Computed values

Within HSE, Ba2LaAcO4I2 (space group Amm2) (remark: doubtful: it includes the strain energy of another functional's geometry) is found to have a mixing enthalpy with respect to I4mm BaAcO2I and I4mm BaLaO2I of -1.105 meV/atom.